{"formula": "wurtzite AlN:Zr with 6.25% cation-site substitution and 2.08% of cation sites vacant for charge compensation", "case": "(0001) film at +2% biaxial strain, one quasi-random Al44Zr3N48 cell", "xc": "r2SCAN", "remark": "the same calculation in r2SCAN+rVV10 missed its lab check", "in-plane optical dielectric constant (perpendicular to c)": 4.48, "electronic contribution-only relative permittivity ε∞,33, 3 ∥ c": 4.67}